1. Sn3Ge4Se4Te3 (R3m), +0.8% biaxial strain in the (0001) plane: PBEsol unit-cell parameter a 4.176 Å, lattice parameter c 71.65 Å, mass per unit volume 6.194 g cm⁻³, mean nearest-neighbour distance 2.857 Å, minimum first-shell distance around Ge 2.747 Å, maximum distance from Ge to its first-shell neighbors 3.051 Å
2. rhombohedral ordered Sn₀.₂₅Si₀.₂₅Ge₀.₅ (R3m): PBEsol unit-cell parameter a 4.121 Å, lattice parameter c 20.26 Å, mass per unit volume 4.882 g cm⁻³, mean nearest-neighbour distance 2.464 Å, minimum first-shell distance around Ge 2.396 Å, maximum distance from Ge to its first-shell neighbors 2.644 Å
3. orthorhombic ordered AlP₀.₂₅As₀.₇₅ (Pmm2), (001) in-plane biaxial strain of +2%: PBEsol unit-cell parameter a 4.060 Å, lattice parameter b 8.119 Å, lattice parameter c 5.506 Å, mass per unit volume 3.327 g cm⁻³, mean nearest-neighbour distance 2.433 Å, minimum first-shell distance around As 2.467 Å
4. orthorhombic Ba₂Fe₃AgO₆ (Fmmm): PBE+U unit-cell parameter a 8.646 Å, lattice parameter b 11.69 Å, lattice parameter c 14.92 Å
5. orthorhombic ordered GeS₀.₂₅Se₀.₇₅ (Pmmm): PBEsol unit-cell parameter a 3.894 Å, lattice parameter b 5.513 Å, lattice parameter c 7.788 Å, mass per unit volume 5.557 g cm⁻³, mean nearest-neighbour distance 2.734 Å
6. orthorhombic HfSnO₄ (Cmmm), uniaxial strain ∥ [010]: +2%: PBEsol unit-cell parameter a 6.786 Å, lattice parameter b 6.961 Å, lattice parameter c 3.176 Å, mass per unit volume 7.997 g cm⁻³, mean nearest-neighbour distance 2.075 Å, minimum first-shell distance around O 2.062 Å
7. MnV2CSn (P4/mmm): PBE unit-cell parameter a 4.059 Å, lattice parameter c 4.009 Å
8. monoclinic ordered CrW₀.₅Mo₀.₅N₂ (Cm): PBE unit-cell parameter a 11.93 Å, lattice parameter b 2.797 Å, lattice parameter c 4.842 Å, mass per unit volume 9.882 g cm⁻³, mean nearest-neighbour distance 2.072 Å, conventional unit cell angle β 113.8 °
9. HfVS4 (P-3m1): PBE+D3(BJ) unit-cell parameter a 3.433 Å, lattice parameter c 22.26 Å, mass per unit volume 5.228 g cm⁻³, mean nearest-neighbour distance 2.449 Å
10. trigonal ordered Sn₀.₅Ge₀.₅O₂ (P321), pressure: 1 GPa: r2SCAN unit-cell parameter a 5.293 Å, lattice parameter c 9.854 Å, mass per unit volume 3.548 g cm⁻³, mean nearest-neighbour distance 1.812 Å, minimum first-shell distance around O 1.717 Å, maximum distance from O to its first-shell neighbors 1.940 Å
11. tetragonal CoAgAl₂ (P4/mmm), (001) in-plane biaxial strain of -1.2%: PBEsol unit-cell parameter a 2.820 Å, lattice parameter c 6.817 Å, mass per unit volume 6.761 g cm⁻³, mean nearest-neighbour distance 2.537 Å, minimum first-shell distance around Ag 2.820 Å, maximum distance from Ag to its first-shell neighbors 2.824 Å
12. rhombohedral GeSb₂S₄ (R3m), uniaxial strain ∥ [0001]: +1%: r2SCAN+rVV10 unit-cell parameter a 3.830 Å, lattice parameter c 38.78 Å, mass per unit volume 4.493 g cm⁻³, mean nearest-neighbour distance 2.640 Å, minimum first-shell distance around Sb 2.641 Å, maximum distance from Sb to its first-shell neighbors 2.897 Å
13. DyY (P-6m2): LDA unit-cell parameter a 3.479 Å, lattice parameter c 5.501 Å, mass per unit volume 7.242 g cm⁻³, mean nearest-neighbour distance 3.406 Å, minimum first-shell distance around Dy 3.406 Å, maximum distance from Dy to its first-shell neighbors 3.479 Å
14. trigonal ordered W₀.₇₅Mo₀.₂₅S₁.₇₅Se₀.₂₅ (P3m1), uniaxial strain ∥ [11̄00]: -1.5%: PBE+D3(BJ) unit-cell parameter a 3.134 Å, lattice parameter c 24.45 Å, mass per unit volume 7.522 g cm⁻³, mean nearest-neighbour distance 2.405 Å, minimum first-shell distance around S 2.383 Å, maximum distance from S to its first-shell neighbors 2.411 Å
15. orthorhombic AlB₇N₈ (Imm2), pressure: 8 GPa: PBE+D3(BJ) unit-cell parameter a 2.558 Å, lattice parameter b 22.80 Å, lattice parameter c 4.505 Å, mass per unit volume 2.714 g cm⁻³, mean nearest-neighbour distance 1.467 Å, minimum first-shell distance around Al 1.606 Å
16. monoclinic B₃NPAs (Cm), pressure: 2.5 GPa: PBEsol unit-cell parameter a 15.86 Å, lattice parameter b 3.066 Å, lattice parameter c 5.322 Å, mass per unit volume 4.145 g cm⁻³, mean nearest-neighbour distance 1.745 Å, minimum first-shell distance around As 1.913 Å
17. tetragonal Sr₂HfSnO₆ (P4/mmm), pressure: 5 GPa: PBEsol unit-cell parameter a 4.052 Å, lattice parameter c 8.048 Å, mass per unit volume 7.144 g cm⁻³, mean nearest-neighbour distance 2.181 Å
18. trigonal MoVS₃Se (P3m1), (0001) in-plane biaxial strain of -3.6%: PBE+D3(BJ) unit-cell parameter a 3.065 Å, lattice parameter c 12.12 Å, mass per unit volume 5.425 g cm⁻³, mean nearest-neighbour distance 2.368 Å, minimum first-shell distance around Mo 2.371 Å, maximum distance from Mo to its first-shell neighbors 2.505 Å
19. monoclinic ordered Ge₀.₄Si₀.₆O₂ (C2), (001) in-plane biaxial strain of +0.5%: PBE unit-cell parameter a 10.61 Å, lattice parameter b 10.32 Å, lattice parameter c 7.946 Å, mass per unit volume 1.945 g cm⁻³, mean nearest-neighbour distance 1.657 Å, minimum first-shell distance around Si 1.621 Å
20. rutile cobaltous fluoride, (001) in-plane biaxial strain of -1.5%: PBEsol unit-cell parameter a 4.583 Å, lattice parameter c 3.214 Å, mass per unit volume 4.770 g cm⁻³, mean nearest-neighbour distance 1.972 Å, minimum first-shell distance around F 1.972 Å, maximum distance from F to its first-shell neighbors 2.047 Å; vs observed: unstrained CoF2 (rutile, P42/mnm): a = 4.69, c = 3.19 Å; unstrained CoF2 (tetragonal, P42/mnm): density 4.46 g/cm³
21. tetragonal BiInO₂Se (I4mm): LDA unit-cell parameter a 3.740 Å, lattice parameter c 12.05 Å, mass per unit volume 8.569 g cm⁻³, mean nearest-neighbour distance 2.384 Å
22. rhombohedral Sm₂Cr₂Fe₁₅ (R3̄m): PBE unit-cell parameter a 8.371 Å, lattice parameter c 12.45 Å
23. ZrSi3O8 (Fmm2), +1.5% biaxial strain in the (100) plane: r2SCAN unit-cell parameter a 5.365 Å, lattice parameter b 13.12 Å, lattice parameter c 14.16 Å, mass per unit volume 2.022 g cm⁻³, mean nearest-neighbour distance 1.644 Å, minimum first-shell distance around Si 1.612 Å
24. monoclinic ordered PtNiGe₀.₅Si₁.₅ (Pm), (001) in-plane biaxial strain of -0.8%: PBEsol unit-cell parameter a 5.308 Å, lattice parameter b 3.477 Å, lattice parameter c 5.902 Å, mass per unit volume 10.13 g cm⁻³, mean nearest-neighbour distance 2.328 Å, minimum first-shell distance around Pt 2.408 Å